{"formula": "Ag(001)/P4mm-KNbO₃(001)/Ag(001) junction in short circuit", "case": "17 cation planes thick, ending in NbO2, fcc Ag strained to fit the film, started as one domain, polarity named as it started", "xc": "r2SCAN+rVV10", "remark": "not checked against measurements", "avg. out-of-plane polar cation–anion offset (bulk) [Å]": 0.14}